{"compound": "Hg4ZnSe5", "space_group": "R3m", "system": "(11-20) surface, 6.4 Å film", "method": "RPBE", "electron affinity [eV]": 3.77}
{"compound": "MgAl2", "space_group": "I41/amd", "system": "In substituting for Al, under +1.5% of biaxial strain in the (001) plane, 1 in 16", "method": "GGA-PBE", "average DOS within approximately ±0.4 eV of the Fermi level [states/eV per atom]": 0.390}
{"compound": "orthorhombic Al2As2In2PSb", "space_group": "Cmmm", "method": "PET-OMat-S (machine-learned potential)", "remark": "doubtful: the cell and its end members may not have kept one structure", "ΔE_mix vs. Cmmm In4PAs2Sb and Cmmm Al4PAs2Sb [meV atom⁻¹]": 71.06}
{"compound": "h-magnesia", "space_group": "P63/mmc", "system": "neutral missing Mg atom (v_Mg), calculated in a cell of 32 atoms", "method": "GGA-PBE", "mean outward displacement of first-shell atoms from the defect site [Å]": 0.120, "maximum atomic displacement in the host lattice [Å]": 0.153}
{"compound": "monoclinic AlAs2Ga3P2(0 1 0) slab", "space_group": "Cm", "system": "t_film = 8.0 Å", "method": "HSE06@PBE", "electron affinity [eV]": 3.79}
{"compound": "rhombohedral K5AuSb2 (potassium gold antimonide)", "space_group": "R-3m", "system": "(10-10) slab, t_film = 6.9 Å", "method": "PET-OMat-S (machine-learned potential)", "γ_surf [J/m^2]": 0.29}
{"compound": "rhombohedral BiSbSeTe2", "space_group": "R3m", "system": "2D sheet, 3 layers thick", "method": "r²SCAN+rVV10", "remark": "doubtful", "ionization potential (IP) [eV]": 4.31}
{"compound": "tetragonal LiTi2O4 (lithium titanium oxide)", "space_group": "I41/amd", "system": "neutral O self-interstitial (O_i), calculated in a cell of 28 atoms", "method": "GGA-PBEsol", "maximum atomic displacement in the host lattice [Å]": 1.060}